Calculations on a neutral vacancy on the Cu sublattice in Cu2Se4Si (I-42m, tetragonal) (relative to the pure elements, supercell of 35 atoms) with PBEsol yield a ΔEf of 1.23 eV. With r2SCAN, we obtain for a neutral In vacancy (site 1 of 2) in In5AlAs6 (P31m) (36-atom cell, from the pure elements) (remark: doubtful) a ΔEf of 3.86 eV. With r2SCAN, we obtain for a neutral vacancy on the In sublattice in Ag12In6Sn (R-3, rhombohedral) (relative to the pure elements, supercell of 38 atoms) a ΔEf of 0.15 eV. With PBEsol, we obtain for a neutral Au vacancy (next to 6 Ba and 1 Pd) in Ba6PdAu2Ag (R3) (30-atom cell, from the pure elements) a ΔEf of 1.22 eV. With PET-MAD-S 1.6 (machine-learned potential), we obtain for a neutral Al vacancy (site 4 of 4) in LaSc3Al8 (Cm) (36-atom cell, from the pure elements) a ΔEf of 1.73 eV. Calculations on the neutral H interstitial in BiP2Te3Y6 (P-1, triclinic) (relative to the pure elements, supercell of 36 atoms) with r2SCAN+SOC (remark: doubtful: it includes the strain energy of another functional's geometry) yield a ΔEf of 0.07 eV. Calculations on a neutral W self-interstitial in S8SnTi2W (C2/m, monoclinic) (relative to the pure elements, supercell of 36 atoms) with PET-OMAD-S (machine-learned potential) yield a ΔEf of 0.91 eV. With HSE06+D3(BJ), we obtain for a neutral Nb vacancy (site 1 of 2) in PtTiNb2S8 (P3m1) (36-atom cell, from the pure elements) (remark: doubtful: it includes the strain energy of another functional's geometry) a ΔEf of 6.06 eV. With SevenNet-0 (machine-learned potential), we obtain for a neutral vacancy on the F sublattice in F6OsRb2 (P-3m1, trigonal) (relative to the pure elements, supercell of 27 atoms) a ΔEf of 3.86 eV. With PBEsol, we obtain for the neutral Li interstitial in CrO6Sr2Ti (Fm-3m, cubic) (relative to the pure elements, supercell of 40 atoms) a ΔEf of 0.14 eV. Calculations on a neutral Li interstitial in BeCd3Zn2Te6 (P1) (24-atom cell, from the pure elements) with HSE06 (remark: doubtful: it includes the strain energy of another functional's geometry) yield a ΔEf of 1.02 eV. With PET-MAD-S 1.6 (machine-learned potential), we obtain for a neutral H interstitial in TaNbN (P-3m1) (24-atom cell, from the pure elements) a ΔEf of 0.01 eV.